DFT results

[DFT (r2SCAN)] Ag3Au3In2 (C2): minimum first-shell distance around In = 2.905 Å, largest In–ligand distance in the first coordination shell = 3.006 Å
[DFT (r2SCAN)] Cu2CdIn2Se5 (Cm): minimum first-shell distance around In = 2.587 Å, largest In–ligand distance in the first coordination shell = 2.651 Å
[DFT (r2SCAN)] wolframite InTaO4 (P2/c): minimum first-shell distance around In = 2.132 Å, largest In–ligand distance in the first coordination shell = 2.234 Å
[DFT (r2SCAN)] Au2InPd7Sn2 (Cm): minimum first-shell distance around In = 2.744 Å, largest In–ligand distance in the first coordination shell = 3.225 Å
[DFT (r2SCAN)] La4Zn4Al3In (Pm): minimum first-shell distance around In = 2.739 Å, largest In–ligand distance in the first coordination shell = 3.499 Å
[DFT (r2SCAN)] Ba3In2Bi4 (C2/m): minimum first-shell distance around In = 2.972 Å, largest In–ligand distance in the first coordination shell = 3.096 Å
[DFT (r2SCAN)] Ni4CuAgIn6 (P2/m): minimum first-shell distance around In = 2.629 Å, largest In–ligand distance in the first coordination shell = 3.208 Å
[DFT (r2SCAN)] In6S7 (P21/m): minimum first-shell distance around In = 2.532 Å, largest In–ligand distance in the first coordination shell = 3.096 Å
[DFT (PBEsol)] Au6InSn2 (C2/m): minimum first-shell distance around In = 2.834 Å, largest In–ligand distance in the first coordination shell = 2.914 Å
[DFT (r2SCAN)] ScIn2SiS2 (C2/c): minimum first-shell distance around In = 2.718 Å, largest In–ligand distance in the first coordination shell = 3.202 Å
[DFT (r2SCAN)] In3AlNAs3 (P3m1), ε_biax = -1.2% in the (0001) plane (remark: doubtful: the k-mesh, or the interpolation on it, may be too coarse): minimum first-shell distance around In = 2.161 Å
[DFT (r2SCAN)] LaIn2BiSe4 (P2/m): minimum first-shell distance around In = 3.256 Å, largest In–ligand distance in the first coordination shell = 3.287 Å